Computed values

1. La₃IrGe₂ (101) [Pnma]: r2SCAN meta-GGA work function 2.5 eV
2. NbNiAs (111) [Pnma], treated as non-magnetic: r2SCAN meta-GGA work function 4.2 eV
3. Pt3Sn2 [Pnma], (302) surface: r2SCAN meta-GGA work function 4.8 eV
4. Dy2Au3Ga5 [Ibam], (211) surface: r2SCAN meta-GGA work function 4.2 eV
5. ScNi₂Ge (110) [Fm3̄m], treated as non-magnetic: r2SCAN meta-GGA work function 3.6 eV
6. LuPt₂Si (201) [Pnma]: GGA-PBEsol work function 4.3 eV
7. NiAs-type vanadium phosphide (101̄2): r²SCAN+rVV10 work function 4.6 eV
8. molybdenum monoboride (114) [I4₁/amd]: r2SCAN meta-GGA work function 4.5 eV
9. NiAs-type platinum monobismuthide (112̄0): r2SCAN meta-GGA work function 4.4 eV
10. LaCo2Ge2 [I4/mmm], (105) surface: r2SCAN meta-GGA work function 3.4 eV
11. Mn₂Ni₅Ge (201) [Pbam]: r2SCAN meta-GGA work function 4.8 eV
12. TmRuZn (211) [Imma]: r2SCAN meta-GGA work function 3.7 eV
13. Sc5Ga3 [I4/mcm], (112) surface: r²SCAN+rVV10 work function 3.2 eV
14. Lu₂IrAg (110) [Fm3̄m]: r²SCAN+rVV10 work function 3.8 eV
15. Lu₅Ge₃ (101̄2) [P6₃/mcm]: r2SCAN meta-GGA work function 3.6 eV
16. Rh₅Ga₂As (010) [Pbam]: r2SCAN meta-GGA work function 4.6 eV
17. ThNi₂Sn₂ (102) [P4/nmm], treated as non-magnetic: r2SCAN meta-GGA work function 4.0 eV
18. Nd₂MgNi₂ (211) [P4/mbm], treated as non-magnetic: r2SCAN meta-GGA work function 3.1 eV
19. SrNi₂Ge (0001) [P6₃/mmc], treated as non-magnetic: GGA-PBEsol work function 2.2 eV
20. CuAl2-type Ta₂Ni (301), treated as non-magnetic: r2SCAN meta-GGA work function 4.0 eV
21. Sm₂CoGa₈ (113) [P4/mmm], treated as non-magnetic: r2SCAN meta-GGA work function 4.0 eV
22. Ta₄NbGe₃ (101) [I4/mcm]: r2SCAN meta-GGA work function 3.8 eV
23. sigma-phase Ta₂Ir (310): r2SCAN meta-GGA work function 4.5 eV
24. NiV₂Se₄ (0001) [P3̄m1]: r²SCAN+rVV10 work function 5.7 eV